At the PBE+D3(BJ) level, neutral v_As in palladium arsenide (PdAs₂) [I4/mmm, tetragonal] (As-rich limit, 27-atom supercell) shows an E_f of -0.01 eV.
At the SevenNet-l3i5 (machine-learned potential) level, ZrSi₃O₈ [Fmm2, orthorhombic] shows a V/N of 21.0 Å^3/atom.
At the DFT (PBEsol) level, neutral v_Al in ordered Sc₀.₅Al₀.₅N [Pmmm, orthorhombic] (+1.6% biaxial strain in the (100) plane (cubic {110}), 64-atom supercell, referenced to the pure elements) shows an E_f of 5.49 eV.
According to WC, neutral v_O (8-fold site) in potassium manganese oxide (K₆MnO₄) [P6₃mc, hexagonal] (44 atoms per supercell) has a total spin magnetic moment of the cell of 20 μB and a maximum local spin moment of 4.135 μB.